When MgAg2In (Fm-3m) ((001) top surface, current along [110], single crystal with fully diffuse surfaces) is calculated with r2SCAN + a Boltzmann size-effect model (remark: not checked against measurements; its bulk resistivity comes from a calculation that missed its lab check; the lattice has imaginary phonons at 295 K in one or more functionals), the resistivity of a 5 nm wide square wire at 295 K is 32.7 uOhm cm, the resistivity of a 10 nm wide square wire at 295 K is 19.3 uOhm cm and the resistivity of a 20 nm wide square wire at 295 K is 12.4 uOhm cm.

We ran scalar-relativistic LDA on an isolated system of one neutral technetium atom and one neutral bismuth atom (head-on approach along the lowest potential curve found, at the stated c.m. energy) (remark: not checked against measurements) and found that its distance of closest approach r_0 at E = 300 eV is 1.001 angstrom, its distance of closest approach r_0 at E = 1000 eV is 0.750 angstrom and its distance of closest approach r_0 at E = 3000 eV is 0.549 angstrom.

When iridium substituting for zinc in zincite (ZnO) (charge +3, atom: Zn with 3 O at 1.90 Å, 5.3 Å from the defect) is calculated with r²SCAN, the ground-state q_Bader(Zn) is 1.23 e and the Zn Bader charge variation ΔQ with respect to the perfect lattice is -0.04 e.

We ran r2SCAN+rVV10 on the reaction Si-O + H2O → Si-OH + H-O of one molecule with one Si-O bond in glassy CaMgSi2O6 (for cleavage of an individual 1.61 Å Si–O bond chosen for a low-lying transition state, target Si bearing 4 O, departing O shared by 1 Si and 3 Ca at 94°, 105° and 136° to that bond) (remark: this method missed its lab check on reaction energies; a learned potential made the glass; other bonds change too; the search is unsure in glasses with a metal; the attacked bond doesn't fully break) and found that its ΔG of reaction at 25 °C, 1 bar per gas is 0.45 eV, its ΔG of reaction at 400 °C, 1 bar per gas is 1.11 eV and its ΔG of reaction at 900 °C, 1 bar per gas is 1.96 eV.

When interstitial Ag in monoclinic HfO2 (P21/c) (net spin 0 μB at charge +3 and 1 μB at charge +2) is calculated with HISS (remark: such values missed their lab check), the relaxation energy in charge state +3, from the equilibrium geometry of charge state +2 is 1.18 eV, the Huang-Rhys parameter for charge state +3, from the relaxed geometry of charge state +2 is 23, the effective vibrational quantum ħΩ at charge +3 along the generalized coordinate Q between charge states +3 and +2 is 45 meV, the relaxation energy in charge state +2, from the equilibrium geometry of charge state +3 is 1.32 eV, the Huang-Rhys parameter for charge state +2, from the relaxed geometry of charge state +3 is 28 and the effective vibrational quantum ħΩ at charge +2 along the generalized coordinate Q between charge states +3 and +2 is 43 meV.

When the band of the Si-Cl stretch of Cl bonded to Si (mixed with the motion of the slab's own bonds; 2 modes per cell) at the reacting site after the step SiH2Cl2(g) → SiH2Cl* + Cl* (at the two atoms of one dimer (bare Si and bare Si)) on Si(001)-(2×1):H surface (termination intact outside the sites involved) (slab model with a cell area of 2.4 nm²) is calculated with GGA-PBEsol (remark: the product may have lower forms), the mean bond length ⟨r⟩ of the stretching bonds is 2.077 angstrom.

When the TiF3 + F channel of gas-phase TiF4 dissociation is calculated with PBE0-D3(BJ)//ωB97X-D3(BJ) (remark: not checked against measurements), the bond dissociation energy at 0 K is 5.59 eV.

When (Al + Ta)-doped rutile TiO2 (8-f.u. cell, Ti sites substituted with 4 Al and 4 Ta) (lowest-energy configuration found, relaxed to zero stress, space group P-421m) is calculated with GGA-PBEsol (remark: not checked against measurements), the lowest Γ-point optical phonon frequency (24-atom cell, no LO-TO splitting) is 57 cm-1 and the maximum zone-center optical frequency ω_max for the 24-atom cell excluding LO-TO splitting is 872 cm-1.

When BN adsorption on Si-terminated MnP-type RhSi(011), axes ordered b < a < c is calculated with rev-vdW-DF2, the net Bader charge of the adsorbate is -0.88 e, the change in work function due to adsorption of one adsorbate per 1.58 nm² is 0.17 eV and the highest adsorbate normal-mode frequency (harmonic approximation) is 1449 cm-1.

We ran harmonic transition-state theory on optB88-vdW//rev-vdW-DF2 on the decomposition of surface-bound AlHI to surface-bound AlI and hydrogen adatom on Mo(110) (remark: the same calculation in rev-vdW-DF2 missed its lab check on barriers; an adsorbate has partly split) and found that its log10 of the rate constant of the forward reaction in s⁻¹ at 200 °C is 12.7, its log10 of the rate constant of the forward reaction in s⁻¹ at 300 °C is 12.8 and its log10 of the rate constant of the forward reaction in s⁻¹ at 400 °C is 12.8.

We ran ωB97X-D3(BJ) on the transition state of the gas-phase ligand exchange SiH2I2 + SiH2Cl2 → SiH2ClI + SiH2ClI (singlet path) and found that its Si···I separation in the bond undergoing cleavage is 2.51 angstrom, its Si-I Mayer bond order (breaking bond) is 0.86, its Si···Cl separation in the bond undergoing cleavage is 2.47 angstrom, its Si-Cl Mayer bond order (breaking bond) is 0.53, its d(Si–Cl) of the forming bond is 2.49 angstrom and its BO_Mayer(Si–Cl) of the forming bond is 0.53.

When gaseous Ti(N(CH3)2)Br3 is calculated with ωB97X-D3(BJ), the total dipole moment is 4.40 D.